Computed values

| Compound | Theory | Remark | Result |
|---|---|---|---|
| RuCl2(CO)3 adsorbed on Al/Ru-terminated RuAl(110) | detailed balance with unit sticking on r2SCAN+rVV10//rev-vdW-DF2 | the same calculation in rev-vdW-DF2 missed its lab check on binding energies; the slab's lower magnetic state isn't used | base-10 logarithm of the desorption rate constant in s⁻¹ at 200 °C -39.5; base-10 logarithm of the desorption rate constant in s⁻¹ at 300 °C -29.2; base-10 logarithm of the desorption rate constant in s⁻¹ at 400 °C -22.0 |
| Ni(PF3)4 adspecies on the Al termination of Ni2Al3(10-11) | detailed balance with unit sticking on r2SCAN+rVV10//rev-vdW-DF2 | the same calculation in rev-vdW-DF2 missed its lab check on binding energies | base-10 logarithm of the desorption rate constant in s⁻¹ at 200 °C 11.5; base-10 logarithm of the desorption rate constant in s⁻¹ at 300 °C 12.3; base-10 logarithm of the desorption rate constant in s⁻¹ at 400 °C 12.9 |
| CH3Br adsorbed on Si-terminated Mo5Si3(110) | detailed balance with unit sticking on r2SCAN+rVV10//rev-vdW-DF2 | the same calculation in rev-vdW-DF2 missed its lab check on binding energies | base-10 logarithm of the desorption rate constant in s⁻¹ at 200 °C 8.6; base-10 logarithm of the desorption rate constant in s⁻¹ at 300 °C 9.7; base-10 logarithm of the desorption rate constant in s⁻¹ at 400 °C 10.4 |
| CH3CH2CH2N(CH3)CH3 adsorbed on the Al/Cu-terminated (101) surface of θ-CuAl2 | detailed balance with unit sticking on r2SCAN+rVV10//rev-vdW-DF2 | the same calculation in rev-vdW-DF2 missed its lab check on binding energies | base-10 logarithm of the desorption rate constant in s⁻¹ at 200 °C 3.9; base-10 logarithm of the desorption rate constant in s⁻¹ at 300 °C 6.2; base-10 logarithm of the desorption rate constant in s⁻¹ at 400 °C 7.9 |
| Ir(100) with adsorbed CHCCCH | detailed balance with unit sticking on rev-vdW-DF2 | this method missed its lab check on binding energies | base-10 logarithm of the desorption rate constant in s⁻¹ at 200 °C -36.4; base-10 logarithm of the desorption rate constant in s⁻¹ at 300 °C -26.8; base-10 logarithm of the desorption rate constant in s⁻¹ at 400 °C -20.1 |
| CH2CHCCH/Ti5Si3(0001) with mixed Si/Ti termination | detailed balance with unit sticking on RPBE//rev-vdW-DF2 | the same calculation in rev-vdW-DF2 missed its lab check on binding energies; the program warned about an electronic state | base-10 logarithm of the desorption rate constant in s⁻¹ at 200 °C -16.7; base-10 logarithm of the desorption rate constant in s⁻¹ at 300 °C -10.5; base-10 logarithm of the desorption rate constant in s⁻¹ at 400 °C -6.1 |
| SiCl2 on the Mo/Si-terminated (110) surface of tetragonal MoSi2 | detailed balance with unit sticking on RPBE//rev-vdW-DF2 | the same calculation in rev-vdW-DF2 missed its lab check on binding energies | base-10 logarithm of the desorption rate constant in s⁻¹ at 200 °C -0.6 |
| Rh(100) with adsorbed AlF3 | detailed balance with unit sticking on RPBE//rev-vdW-DF2 | the same calculation in rev-vdW-DF2 missed its lab check on binding energies | base-10 logarithm of the desorption rate constant in s⁻¹ at 200 °C 9.2; base-10 logarithm of the desorption rate constant in s⁻¹ at 300 °C 10.3; base-10 logarithm of the desorption rate constant in s⁻¹ at 400 °C 11.0 |
| SiFI3 on Si-terminated ZrSi2(021) (cell axes c < a < b) | detailed balance with unit sticking on r2SCAN+rVV10//rev-vdW-DF2 | the same calculation in rev-vdW-DF2 missed its lab check on binding energies; some starts fell apart, so it may be short-lived | base-10 logarithm of the desorption rate constant in s⁻¹ at 200 °C 10.1; base-10 logarithm of the desorption rate constant in s⁻¹ at 300 °C 11.2; base-10 logarithm of the desorption rate constant in s⁻¹ at 400 °C 12.0 |
| CH3 adsorbed on η2-CuAl(001) terminated by Al and Cu (axes b < c < a) | detailed balance with unit sticking on RPBE//rev-vdW-DF2 | the same calculation in rev-vdW-DF2 missed its lab check on binding energies | base-10 logarithm of the desorption rate constant in s⁻¹ at 200 °C -5.4; base-10 logarithm of the desorption rate constant in s⁻¹ at 300 °C -1.8; base-10 logarithm of the desorption rate constant in s⁻¹ at 400 °C 0.8 |
| CH2CHCCH adsorbed on the TiSi2 (131) facet terminated by silicon and titanium (C54 structure, a axis shortest, c axis longest) | detailed balance with unit sticking on RPBE//rev-vdW-DF2 | the same calculation in rev-vdW-DF2 missed its lab check on binding energies | base-10 logarithm of the desorption rate constant in s⁻¹ at 200 °C -4.5; base-10 logarithm of the desorption rate constant in s⁻¹ at 300 °C -0.4; base-10 logarithm of the desorption rate constant in s⁻¹ at 400 °C 2.4 |
| CH3N(CH3)CH2CH2NCH2/CoSi2(110) with mixed Co/Si termination | detailed balance with unit sticking on optB88-vdW//rev-vdW-DF2 | the same calculation in rev-vdW-DF2 missed its lab check on binding energies | base-10 logarithm of the desorption rate constant in s⁻¹ at 200 °C -7.4; base-10 logarithm of the desorption rate constant in s⁻¹ at 300 °C -2.6; base-10 logarithm of the desorption rate constant in s⁻¹ at 400 °C 0.8 |